Computed values

CaNb2Ru3 in P4/mmm
functional: mBEEF
density of states within about 0.4 eV of the Fermi level: 0.598 states/eV per atom

LaPtNiAl in R3m, Fe(Al) center, 1 in 8
functional: PBEsol
substitution energy: 1.68 eV

TaWIr6 in P-6m2
functional: LDA
density of states within about 0.4 eV of the Fermi level: 0.458 states/eV per atom

BiF2Cl in Cmcm, (001) surface, 14.3 Å film
functional: vdW-DF3-opt1
theoretical smallest direct gap: 3.344 eV

ScPd, thin (110)-oriented layer, about 9 Å thick
functional: PBEsol
work function: 2.82 eV

Ca2N in R-3m
functional: r2SCAN
density of states within about 0.4 eV of the Fermi level: 0.269 states/eV per atom

PbB2ZrO6 in R-3, Bi substituting for Pb, 1 in 7
functional: LDA
net spin moment of the cell: 0.999 μB
largest spin moment on one atom: 0.477 μB

Nb2Mo2S3Se5 in Cm, P substituting for Se (site 1 of 5), 1 in 15
functional: r²SCAN+D3(BJ)
density of states within about 0.4 eV of the Fermi level: 0.405 states/eV per atom